DFT results

C4H12Br4CuN2 (C2/c); r2SCAN+rVV10; magnetic moment per atom 0.00 μB/atom
BaCoFO4P (P2_12_12_1); r2SCAN+U; magnetic moment per atom 0.00 μB/atom
gadolinium titanium oxysulfide (Gd2Ti2O5S2) (I4/mmm); DFT (r2SCAN); magnetic moment per atom 0.00 μB/atom
lithium chromium oxide (Li5CrO4) (P2/m); r2SCAN+U; magnetic moment per atom 0.00 μB/atom
chromium tin selenide (CrSnSe2) (P2_1/m); r2SCAN+rVV10; magnetic moment per atom 0.00 μB/atom
intermetallic YSc2Mg2 (Cmcm); DFT (r2SCAN); magnetic moment per atom 0.26 μB/atom
lanthanum cerium bromide (LaCeBr4) (P2/m); r2SCAN+rVV10; magnetic moment per atom 0.31 μB/atom
strontium nickel iridium germanide (Sr2NiIr3Ge4) (P-4m2); DFT (r2SCAN); magnetic moment per atom 0.05 μB/atom
C3H10Cu2N14 (P-1); r2SCAN+rVV10; magnetic moment per atom 0.00 μB/atom
Rb3UPu2S6 (C2/m); r2SCAN+rVV10; magnetic moment per atom 1.08 μB/atom
ordered V3W0.75Mo0.25 (P4/mmm); DFT (r2SCAN); magnetic moment per atom 0.26 μB/atom
Eu3O16PoS4 (Pm); DFT (r2SCAN); magnetic moment per atom 0.00 μB/atom